Simulation summary

Calculations on a neutral vacant O site (site 7 of 8) in triclinic Ge2SnSiO8 (P1) (36-atom cell) with r²SCAN yield a calculated largest spacing between adjacent energy levels near the Fermi level of 3.636 eV and a calculated E_LUMO − E_HOMO of 3.636 eV.

With GGA-PBEsol, we obtain for a film with its surfaces parallel to the (0001) planes of tantalum disilicide (about 9 Å thick) a lattice parameter a of 4.769 Å, a lattice parameter b of 8.261 Å, a mean NN distance of 2.578 Å and a vertical distance between the top and bottom atoms of 6.717 Å.

With rigid-ion Morse (force field), we obtain for the (001) facet of monoclinic magnesium metagermanate (C2/m) (17.8 Å film) a surface energy of 1.13 J m⁻².

Calculations on tetragonal lithium hydroxide (P4/nmm) with r2SCAN+rVV10 yield a calculated largest spacing between adjacent energy levels near the Fermi level of 4.684 eV and a calculated E_LUMO − E_HOMO of 4.684 eV.

Calculations on the (0001) surface of FeRu3 (P63/mmc) (8.3 Å film) with RPBE (remark: doubtful) yield an E_vac − EF of 4.67 eV.

Calculations on Al-site In in trigonal SnAl2ZnO6 (P-3m1) (1 in 8) with GGA-PBEsol (remark: doubtful) yield a c of 13.43 Å.

Calculations on a neutral vacant S site (site 1 of 8) in monoclinic Sn3HfS8 (Cm) (24-atom cell) with r2SCAN+D3(BJ) (remark: doubtful) yield a total magnetization of the cell of 0.172 μB and a maximum atom-resolved spin moment of 0.024 μB.

With r²SCAN, we obtain for the (10-10) facet of hexagonal Hf5Sc (P-62m) (19.1 Å film) (remark: doubtful: it includes the strain energy of another functional's geometry) a surface energy of 2.10 J m⁻².